{"formula": "As3 Bi1 Mg6", "sg": "R-3m", "case": "(0001) biaxial strain, ε = +0.75%", "xc": "PET-OMat-S (machine-learned potential)", "energy relative to the unstrained cell [meV/atom]": 0.470, "mean in-plane stress, positive in tension [GPa]": 0.394}
{"formula": "In8 S3 Se5", "sg": "P3m1", "case": "strained +1.5% in shear between [1-100] and [11-20]", "xc": "PBE+D3(BJ)", "energy relative to the unstrained cell [meV/atom]": 0.436, "shear stress [GPa]": 0.339}
{"formula": "Cd1 Cu2 O4 Sn1", "sg": "C2/m", "case": "(001) biaxial strain, ε = -2%", "xc": "GGA-PBEsol", "energy relative to the unstrained cell [meV/atom]": 8.437, "mean in-plane stress, positive in tension [GPa]": -4.490}
{"formula": "SnSi2Ge3", "sg": "Cc", "case": "-0.75% biaxial strain in the (001) plane", "xc": "GFN1-xTB (tight binding)", "energy relative to the unstrained cell [meV/atom]": 1.236, "mean in-plane stress, positive in tension [GPa]": -1.090}
{"formula": "Hg2SSe", "sg": "Cm", "case": "+2.4% biaxial strain in the (001) plane, other dimensions held", "xc": "DFT-LDA", "energy relative to the unstrained cell [meV/atom]": 11.61, "mean in-plane stress, positive in tension [GPa]": 2.787}
{"formula": "zirconium nitride chloride", "case": "sheet, biaxially strained in plane by -2.4%", "xc": "WC", "energy relative to the unstrained cell [meV/atom]": 16.31, "mean in-plane stress, positive in tension [N/m]": -4.629}
{"formula": "Hf1 O8 Ti1 Zr2", "sg": "P-1", "case": "(001) biaxial strain, ε = -1.5%", "xc": "MACE-MPA-0 (machine-learned potential)", "energy relative to the unstrained cell [meV/atom]": 5.630, "mean in-plane stress, positive in tension [GPa]": -4.892}
{"formula": "Ba2BiTaO6", "sg": "C2/m", "case": "+1% biaxial strain in the (001) plane", "xc": "PET-OMAD-S (machine-learned potential)", "energy relative to the unstrained cell [meV/atom]": 1.705, "mean in-plane stress, positive in tension [GPa]": 1.754}
{"formula": "In1 S1 Sc1 Te2", "case": "sheet, biaxially strained in plane by -2%", "xc": "LAK", "energy relative to the unstrained cell [meV/atom]": 9.467, "mean in-plane stress, positive in tension [N/m]": -2.411}
{"formula": "Pt3 Sn2 Zn3", "sg": "P-6m2", "case": "(0001) biaxial strain, ε = +3%", "xc": "GGA-PBEsol", "energy relative to the unstrained cell [meV/atom]": 11.85, "mean in-plane stress, positive in tension [GPa]": 3.043}
{"formula": "Co3 Pt2 W5", "sg": "P4/mmm", "case": "strained +1.5% in shear between [001] and [100]", "xc": "PET-OMat-S (machine-learned potential)", "energy relative to the unstrained cell [meV/atom]": 1.603, "shear stress [GPa]": 2.428}
{"formula": "orthorhombic lithium indium diselenide", "case": "-3% (010) biaxial strain, out-of-plane dimension fixed", "xc": "CHGNet 0.3.0 (machine-learned potential)", "energy relative to the unstrained cell [meV/atom]": 9.395, "mean in-plane stress, positive in tension [GPa]": -1.954}
{"formula": "Ge1 S4 Sb2", "sg": "R3m", "case": "uniaxially strained by +1% along [0001], zero transverse strain", "xc": "r²SCAN+rVV10", "energy relative to the unstrained cell [meV/atom]": 0.228, "uniaxial stress, positive in tension [GPa]": 0.312}
{"formula": "C4 Pb1 Si3", "sg": "P3m1", "case": "uniaxially strained by +1.5% along [11-20], zero transverse strain", "xc": "GGA-PBE", "energy relative to the unstrained cell [meV/atom]": 3.008, "uniaxial stress, positive in tension [GPa]": 5.131}
{"formula": "InNbC2", "sg": "P63mc", "case": "+1.2% biaxial strain in the (11-20) plane", "xc": "GGA-PBEsol", "energy relative to the unstrained cell [meV/atom]": 2.911, "mean in-plane stress, positive in tension [GPa]": 2.669}
{"formula": "Hf1 Pt1 Si1", "sg": "Pnma", "case": "(001) biaxial strain, ε = +1.5%", "xc": "r2SCAN meta-GGA", "energy relative to the unstrained cell [meV/atom]": 7.752, "mean in-plane stress, positive in tension [GPa]": 5.096}